Simulation summary

Crystal	Space group	Case	Theory	Remark	Result
MgZn7Se8	F-43m, No. 216	Bi atom occupying a Mg lattice site (Bi_Mg), an ordered alloy	HSE	this charge state isn't settled	nearest-neighbour Bi–Se distance, charge state +2 2.71 Å; bismuth displacement from the lattice site in the +2 charge state 0.03 Å
Ta4N5	I4/m, No. 87	Ni in solid solution, rich limits set by the pure elements or spontaneous vacancies, ignoring other compounds	PBEsol on r2SCAN geometries	not checked against measurements	equilibrium activation energy for diffusion by the interstitial mechanism, relative to its most stable site (Ta-rich limit) 6.43 eV; equilibrium activation energy for diffusion by the interstitial mechanism, relative to its most stable site (N-rich limit) 6.50 eV
α-aluminium oxide	R-3c, No. 167	Cl atom occupying an O lattice site complexed with the O self-interstitial (Cl_O–O_i), charge 0, spin 1/2, about C1 symmetry, nucleus: Al with 7 O at 1.86 to 2.17 Å, 1.86 Å from the atom with the most spin	HSE	this charge is never the stable one	²⁷Al C_Q 1.48 MHz; η_Q 0.25; integrated spin magnetization in the atom's Voronoi volume -0.008 electrons; s-orbital spin population in the atom's PAW sphere -0.004 electrons; PAW-sphere p spin population of the atom -0.004 electrons
aqueous H2O2 + HF oxidation of the Si–H bond of SiH–H on the edge of a Si₁₀ cage (H-capped cluster model of Si(100))	-	3 further explicit waters, etchant at 1 mol/L, its parts already together, one-step oxidation	r2SCAN-D4/SMD//B3LYP-D4	this method missed its lab check	complexation free energy at 25 °C (reactant complex minus separated reactants) 27.8 kJ mol⁻¹; relative Gibbs free energy of the TS (separated reactants = 0, 25 °C, forms Si-O and H-O, breaks Si-H and O-O, transfers 4 H) 93.4 kJ mol⁻¹; relative Gibbs energy of the post-reaction complex (25 °C, separated reactants as zero) -393.3 kJ mol⁻¹
wurtzite GaN	P63mc	Mn on Ga's site next to P on N's site, charge 0, spin 2, about C3v symmetry, nucleus: N with 4 Ga at 1.98 to 2.01 Å, 2.65 Å from the atom with the most spin	HSE	-	isotropic part of the nitrogen-14 hyperfine tensor 1.09 MHz; ¹⁴N dipolar HFCC A_dip (A∥ = A_iso + 2A_dip) 0.22 MHz; C_Q(¹⁴N) 0.48 MHz; η_Q 0.00; integrated spin magnetization in the atom's Voronoi volume 0.011 electrons; s-orbital spin population in the atom's PAW sphere 0.001 electrons
titanium monosilicide (TiSi)	Pnma, No. 62	Au interstitial (Au_i)	r²SCAN	not checked against measurements; it pushes an atom of Si off its site	heat of solution of Au from bulk gold 4.38 eV
diamond cubic Si	Fd-3m	Pt on Si's site next to Se on Si's site, net spin 1 μB at charge +1 and 2 μB at charge 0	DD-r2SCAN	the spin is unsure	ε(+/0) − E_v 0.67 eV; E_c − ε(+/0) 0.47 eV
hydroxyl-covered monoclinic ZrO2(-111) with a bridging OH density of 4.5 × 10¹⁴ cm⁻²	-	C atom (bonded to H, 2 C and Ru, and to Zr of the surface) of intact adsorbed Ru(EtCp)2, coverage 0.75 per nm²	r2SCAN ΔSCF on r2SCAN+rVV10 geometries	its lab check passed, but had no case like this	C 1s BE (vs. E_vac of the adsorbate-free surface, one-point calibration to experiment) 289.18 eV
reaction Si(NH2)(SiH3)2(NHSiH3) + H3PO4 → SiH3(NH2) + Si(NH2)(SiH3)2(OP(O)(OH)2) in water	-	undissociated molecules at 1 mol/L in pure water, no explicit solvent	r2SCAN-D4/SMD//B3LYP-D4	checked against only a few measurements	reaction Gibbs energy Δ_rG at 25 °C -48.3 kJ mol⁻¹
insertion SnCl2(g) + SiF2(g) → Sn(SiClF2)Cl(g)	-	-	ωB97M-V//ωB97X-D3(BJ)	-	reaction enthalpy ΔH_r (298 K) -82.6 kJ mol⁻¹; reaction Gibbs free energy (T = 100 °C, p = 1 bar) -23.9 kJ mol⁻¹; reaction Gibbs free energy (T = 200 °C, p = 1 bar) -7.3 kJ mol⁻¹; reaction Gibbs free energy (T = 300 °C, p = 1 bar) 9.2 kJ mol⁻¹; reaction Gibbs free energy (T = 400 °C, p = 1 bar) 25.7 kJ mol⁻¹
alpha-cristobalite SiO2 (101) surface carrying 4.9 × 10¹⁴ single silanols/cm²	-	band of the bend of OH bonded to Si (mixed with the Si-O stretch of OH bonded to Si; motion of the slab's own bonds; the lower in wavenumber of 2 such; 4 modes per cell) at the reacting site before the step Ge-O-H* + HfCl4 → Ge-O-HfCl3* + HCl (earlier: GeCl4 binds at O-H and loses Cl as HCl, then H2O replaces the grafted group's Cl with OH, releasing HCl (three times)), 1.6 nm² cell	rev-vdW-DF2	not checked against measurements	integrated IR absorption intensity per cell, polarised along the surface normal 48 km/mol
(10-10) surface of fluorinated wurtzite-type ZnO, 11.9 F atoms/nm²	-	ligand transfer F* + B(CH3)3 → CH3* + BF(CH3)2, which hands CH3 to a top Zn atom (originally bonded to 4 F and 1 O), 1.34 nm² cell	rev-vdW-DF2//r2SCAN+rVV10	r2SCAN+rVV10 missed its lab check on barriers; a more strongly bound state lies off this path; the surface is metastable, as it has a lower form	overall energy barrier, desorption included (largest energy rise from any state to any later state) 0.62 eV